{"compound": "reaction Cu(hfac)2* → Cu(CF3C(O)CC(CF3)O)(hfac)* + H* on Al-terminated θ-CuAl2(001) precovered with 2.7 C2H5 per nm²", "system": "1.83 nm² cell, hfac: hexafluoroacetylacetonate", "method": "harmonic transition-state theory on RPBE//rev-vdW-DF2", "remark": "the surface itself rearranges; a lower path, on which other bonds change too, may exist; may be too fast, as any rise to the separated fragments isn't counted; further bonds break past the saddle", "base-10 logarithm of the reaction probability per incident gas molecule at 300 °C, if not blocked by the layer": -19.3}
{"compound": "amorphous In-Ga-Zn oxide (In:Ga:Zn = 1:1:4)", "system": "Zn atom (bonded to 4 O at 1.96 to 2.07 Å), defect-free, quenched sample 6", "method": "LAK on r2SCAN geometries", "remark": "such values missed their lab check; a learned potential made the glass", "C_Q (e²qQ/h) of ⁶⁷Zn [MHz]": 13.7}